Calculated properties

1. Ga2Al3PAs4 in Imm2, no. 44: r2SCAN hole mass (harmonic mean over directions) 0.232 m_e
2. Ag2Al2SSe3 in C2, no. 5: TASK (remark: doubtful) hole mass (harmonic mean over directions) 0.808 m_e
3. Y2TaNbN4O2 in Pm: LAK hole mass (harmonic mean over directions) 0.951 m_e, energy of mixing from YNbN2O and YTaN2O in the Pmc21 structure 0.738 meV/atom
4. CsAcTe2 in R-3m: PBEsol hole mass (harmonic mean over directions) 0.457 m_e, shear modulus (Hill average) 13.45 GPa, Young's modulus (Hill average) 34.23 GPa, elastic constant C11 44.29 GPa, elastic constant C12 13.89 GPa
5. BaScAuTe3 in P21/m, no. 11: mBEEF hole mass (harmonic mean over directions) 0.362 m_e
6. GaAlB2P4 in Cm, no. 8: BEEF-vdW hole mass (harmonic mean over directions) 0.302 m_e
7. Bi5SbTe8S in Cm, no. 8: rev-vdW-DF2 hole mass (harmonic mean over directions) 0.258 m_e, energy of mixing from Bi5SbTe9 and Bi5SbS9 in the Cm structure 11.29 meV/atom
8. Li4HfTi3Rh4Pb4 in P-43m, no. 215: EV93 (remark: doubtful) hole mass (harmonic mean over directions) 0.981 m_e
9. ScVO4 in Cmcm: GAM (remark: doubtful) hole mass (harmonic mean over directions) 5.316 m_e
10. strontium metasilicate in R-3m, no. 166: TASK hole mass (harmonic mean over directions) 1.426 m_e
11. aluminum chloride in R-3, no. 148, nanosheet, 4 ML: rVV10 (remark: doubtful) hole mass (harmonic mean over directions) 2.163 m_e
12. InAl4As3Sb2 in Cm, no. 8: rVV10 hole mass (harmonic mean over directions) 0.156 m_e
13. NiPtO3 in R-3, no. 148: PBEsol (remark: not the ground state) hole mass (harmonic mean over directions) 1.366 m_e, shear modulus (Hill average) 73.70 GPa, Young's modulus (Hill average) 198.0 GPa, elastic constant C11 332.7 GPa, elastic constant C12 174.1 GPa, elastic constant C13 164.9 GPa
14. K4In4As3P in P1, no. 1: r²SCAN+D3(BJ) hole mass (harmonic mean over directions) 0.816 m_e, energy of mixing from KInP and KInAs in the C2/m structure 1.134 meV/atom
15. Cs3Rb2AuBi2 in R-3m: r²SCAN+D4 (remark: doubtful) hole mass (harmonic mean over directions) 1.005 m_e
16. BaCuBiTe3 in P21/m: PBEsol (remark: doubtful) hole mass (harmonic mean over directions) 0.836 m_e
17. InGaS3 in Cc, no. 9: TASK (remark: doubtful) hole mass (harmonic mean over directions) 1.154 m_e
18. PbSbO2I in Cmcm, no. 63: revTPSS (remark: doubtful) hole mass (harmonic mean over directions) 0.984 m_e
19. AsNbO4 in P-1, no. 2: r²SCAN+D3(BJ) hole mass (harmonic mean over directions) 1.695 m_e
20. RbNaCdTeSe in Ama2, no. 40: PBEsol hole mass (harmonic mean over directions) 0.451 m_e, highest zone-centre vibration of the computed cell 214.7 cm⁻¹, energy of mixing from RbNaCdTe2 and RbNaCdSe2 in the P2/m structure 2.993 meV/atom
21. BaSrSbCl in R3m: rMS-RPBEl hole mass (harmonic mean over directions) 0.669 m_e
22. ZrSn2PtSe8 in C2, no. 5: LDA hole mass (harmonic mean over directions) 0.358 m_e
23. Rb2KCu3As2 in R-3m, no. 166: MS1 hole mass (harmonic mean over directions) 1.085 m_e
24. BaSr5O6 in C2/m, no. 12: SG4 (remark: doubtful) hole mass (harmonic mean over directions) 1.125 m_e